DFT results

Compound, Space group, Case, Functional, Remark, Result
an isolated pair of neutral S and Rb atoms, -, "lowest electronic state found, relative to the separate atoms", scalar-relativistic LDA, not checked against measurements, interaction energy (1.1 Å apart) 78.23 eV; interaction energy (1.2 Å apart) 50.82 eV; interaction energy (1.3 Å apart) 33.02 eV; interaction energy (1.4 Å apart) 21.58 eV; interaction energy (1.5 Å apart) 14.26 eV; interaction energy (1.6 Å apart) 9.262 eV
amorphous SiO2 with 4.1 OH per nm², -, "reaction MoF6 → MoF5* + F* at a full inhibitor layer of acetic acid (bound by AcOH + OH* → C2H3O2* + H2O; 3.4 per nm²), 1.45 nm² cell", HSE06-D3(BJ)//r2SCAN+rVV10, not checked against measurements; an unconfirmed saddle; one patch of a glass that a learned potential made; the slab has a lower form, transition-state energy (relative to the separated reactants) 1.17 eV; activation barrier (from the adsorbed state) 1.53 eV
N on O's site in amorphous InGaZnO4 of low density (4.75 g/cm³), -, "at an O site originally bonded to Ga at 1.80 Å, Zn at 1.91 Å, Zn at 2.10 Å", HSE06, "a learned potential made the glass; not checked against measurements, and a related check on crystals missed; one site in one model", transition level above valence band (+1/-1) 1.72 eV
TiBr4(ads) on Al3Ti(110) with Al termination, -, -, rev-vdW-DF2, the program warned about an electronic state, zero-point energy change on adsorption 0.01 eV; net Bader charge on the adsorbate -1.59 e; work function change on adsorption (one adsorbate per 1.4 nm²) 0.29 eV; highest harmonic wavenumber of the adsorbate 240 cm-1
adlayer of dmap on Si-terminated NiSi2(111), -, "1.15 nm² cell, dmap: 1-dimethylamino-2-propoxide", optB88-vdW//rev-vdW-DF2, not checked against measurements, "mean formation energy per adsorbate (0.9 per nm², against CH4(g), H2O(g), NH3(g) and H2(g)) 2.47 eV; mean formation energy per adsorbate (1.7 per nm², against CH4(g), H2O(g), NH3(g) and H2(g)) 2.44 eV; mean formation energy per adsorbate (2.6 per nm², against CH4(g), H2O(g), NH3(g) and H2(g)) 2.56 eV; mean formation energy per adsorbate (3.5 per nm², against CH4(g), H2O(g), NH3(g) and H2(g)) 2.84 eV; mean formation energy per adsorbate (4.3 per nm², against CH4(g), H2O(g), NH3(g) and H2(g)) 3.13 eV; mean formation energy per adsorbate (5.2 per nm², against CH4(g), H2O(g), NH3(g) and H2(g)) 3.46 eV"
clean TiN(100), -, "reaction Ru(dmbd)(CO)3 → Ru(dmbd)(CO)2* + CO* (Ru(dmbd)(CO)3 = tricarbonyl(2,3-dimethylbutadiene)ruthenium) at a full inhibitor layer of acetic acid (bound by AcOH → C2H3O2* + ½ H2; 5.6 per nm²), less one molecule per cell,, slab cell with a surface area of 1.78 nm²", rev-vdW-DF2//r2SCAN+rVV10, not checked against measurements; its electronic state is in doubt, reaction energy (from the separated reactants to the adsorbed products) 0.29 eV
LiNbO3, R3c, "LiNbO3-type structure, in biaxial tension in (0001), equal strains in the plane, free along its normal", r²SCAN, past the first instability in r2SCAN, "lowest phonon frequency (over a small supercell's wavevectors without the translations, negative if imaginary, at 6% biaxial strain) 3.16 THz; lowest phonon frequency (over a small supercell's wavevectors without the translations, negative if imaginary, at 8% biaxial strain) 0.80 THz"
CaSn, Cmcm, "r2SCAN structure, axes c < a < b", r2SCAN+SOC, -, ballistic conductance per area (across the (001) plane) 0.270 ×10¹⁵ S/m²; ballistic conductance per area (across the (100) plane) 0.226 ×10¹⁵ S/m²; ballistic conductance per area (across the (010) plane) 0.179 ×10¹⁵ S/m²; ballistic conductance per area (across the (110) plane) 0.230 ×10¹⁵ S/m²; ballistic conductance per area (across the (101) plane) 0.263 ×10¹⁵ S/m²; ballistic conductance per area (across the (011) plane) 0.260 ×10¹⁵ S/m²
"B-substituted Ga0.75Sc0.25N in the layered hexagonal phase, kept flat, with B at 4.17% cation-site occupancy", -, "unstressed, disorder represented by a single Ga34Sc12B2N48 quasirandom cell", r2SCAN+rVV10, -, mean Bader charge of Ga 1.67 e; mean Bader charge of Sc 1.90 e; mean Bader charge of B 2.25 e; mean Bader charge of N -1.75 e
"aqueous conversion of [Zn(C2O4)(OH)(H2O)2]⁻ (distorted trigonal bipyramidal, singlet, ligand bound by 2 carboxyl O) to [Zn(C2O4)(OH)(H2O)3]⁻ (octahedral, singlet, ligand bound by 2 carboxyl O)", -, "balanced by liquid water; ligand, in any protonation state: oxalate", ωB97M-V/SMD//B3LYP-D4 with no outer waters, not checked against measurements, standard Gibbs energy change at 25 °C 11.4 kJ/mol
RhGe4, P3121, r2SCAN structure, r2SCAN+SOC + Boltzmann transport with a constant mean free path, the same calculation in r2SCAN missed its lab check; so anisotropic that a polycrystal's value can lie far from the mean, ordinary weak-field Hall coefficient at 295 K (negative if electron-like) (field along a) 6.92 ×10⁻¹⁰ m³/C; ordinary weak-field Hall coefficient at 295 K (negative if electron-like) (field along c) 22.3 ×10⁻¹⁰ m³/C; ordinary weak-field Hall coefficient at 295 K (negative if electron-like) (averaged over directions) 12.1 ×10⁻¹⁰ m³/C
an adlayer of CH on Ni-terminated δ-Ni2Si(100) (axes b < a < c), -, 1.05 nm² cell, optB88-vdW//rev-vdW-DF2, not checked against measurements; the surface itself rearranges; at best metastable in rev-vdW-DF2, "mean formation energy per adsorbate (9.6 per nm², against CH4(g) and H2(g)) 2.11 eV"
"CH3CH2CH3 adsorbed on the ScSi (010) face terminated by scandium and silicon (c axis shortest, b axis longest)", -, -, rev-vdW-DF2, this method missed its lab check on binding energies; the program warned about an electronic state, harmonic free energy of adsorption at 10 Pa (200 °C) 0.68 eV; harmonic free energy of adsorption at 10 Pa (300 °C) 0.91 eV; harmonic free energy of adsorption at 10 Pa (400 °C) 1.15 eV
WSi2, I4/mmm, "Si on W's site at the stacking fault on (110), with a shift of 1/4[1-11]", r²SCAN, not checked against measurements; the reference site may not be converged, "segregation energy (on the site nearest the fault plane, negative if bound) -0.735 eV"
HF adsorbed on the Al/Co termination of CoAl(110), -, -, optB88-vdW//rev-vdW-DF2, the same calculation in rev-vdW-DF2 missed its lab check on binding energies, harmonic free energy of adsorption at 10 Pa (200 °C) 0.66 eV; harmonic free energy of adsorption at 10 Pa (300 °C) 0.85 eV; harmonic free energy of adsorption at 10 Pa (400 °C) 1.03 eV
P at the bcc Mo Σ19 (116)[1-10] symmetric tilt boundary, -, solute coverage of one atom per 0.61 nm², PBEsol, only its sign in r2SCAN was checked against measurements, Rice-Wang change in the work of separation per solute atom (negative if embrittling) (solute left where the cleavage finds it) -0.38 eV